First-principles data

Within PET-OMat-S (machine-learned potential), Fe(Si)× in tetragonal ordered Mn2FeGe0.5Si0.5 in P-4m2, #115 (32-atom cell, chemical potentials of the pure elements) is found to have a ΔEf of 2.15 eV.
A neutral Hf vacancy (10-fold site) in a sheet of Hf3Se2 (20-atom cell, Hf-rich) was studied in PBEsol, where its ΔEf equals 3.66 eV.
Within HSE06, v(Zr)× (site 1 of 3) in trigonal ordered Hf1.5Zr1.5CN2 in P3m1, #156 (36-atom cell, chemical potentials of the pure elements) (remark: doubtful: it includes the strain energy of another functional's geometry) is found to have a ΔEf of 5.54 eV.
Within BEEF-vdW, v(Nb)× in trigonal Ta2NbWS8 in P3m1, #156 (48-atom cell, chemical potentials of the pure elements) (remark: doubtful: it includes the strain energy of another functional's geometry) is found to have a ΔEf of 5.40 eV.
A neutral Na interstitial in Na2YAgI6 in R3 (30-atom cell, from the pure elements) was studied in r2SCAN, where its ΔEf equals -0.21 eV.
Within HSE06, Sb(Al)× in orthorhombic ordered Ga0.75Al0.25P0.75Sb0.25 in Amm2, #38 (32-atom cell, chemical potentials of the pure elements) (remark: doubtful: it includes the strain energy of another functional's geometry) is found to have a ΔEf of 3.37 eV.
Within vdW-DF-cx, Ru(Cu)× (site 8 of 8) in trigonal RuNiCu8Al2 in P3m1, #156 (36-atom cell, chemical potentials of the pure elements) (remark: doubtful: it includes the strain energy of another functional's geometry) is found to have a ΔEf of 0.02 eV.
Within PBEsol, v(Li)× in rhombohedral LiLuS2 in R-3m, #166 (28-atom cell, chemical potentials of the pure elements) is found to have a ΔEf of 3.41 eV.
Within SCAN, v(Rh)× in tetragonal Rh2PdSn in I4/mmm, #139 (32-atom cell, chemical potentials of the pure elements) (remark: doubtful: it includes the strain energy of another functional's geometry) is found to have a ΔEf of 0.52 eV.
Within HSE06, v(Hf)× in monoclinic HfGe3O8 in P2/m, #10 (48-atom cell, chemical potentials of the pure elements) (remark: doubtful: it includes the strain energy of another functional's geometry) is found to have a ΔEf of 17.13 eV.
V(S)× (site 4 of 5) in rhombohedral Cd6HgS5Se2 in R3m, #160 (42-atom cell, chemical potentials of the pure elements) was studied in HSE06 (remark: doubtful: it includes the strain energy of another functional's geometry), where its ΔEf equals 3.11 eV.
V(Sr)× (9-fold site) in orthorhombic Sr5Ge2Sb in Fmmm, #69 (32-atom cell, chemical potentials of the pure elements) was studied in SCAN+rVV10 (remark: doubtful: it includes the strain energy of another functional's geometry), where its ΔEf equals 1.84 eV.
Within r2SCAN, v(C)× (site 1 of 2) in triclinic Hf8C3N3 in P-1, #2 (28-atom cell, chemical potentials of the pure elements) is found to have a ΔEf of 1.96 eV.
Within r2SCAN, a neutral Nb vacancy in TaNb4Si3 in C2/c (32-atom cell, from the pure elements) is found to have a ΔEf of 3.38 eV.
Within HSE06, Sr(i)× in orthorhombic Sr2CaMoN4 in Pmn2_1, #31 (32-atom cell, chemical potentials of the pure elements) is found to have a ΔEf of 2.37 eV.
V(Te)× in hexagonal YScCTe in P6_3mc, #186 (32-atom cell, chemical potentials of the pure elements) was studied in PET-OMat-S (machine-learned potential), where its ΔEf equals 2.36 eV.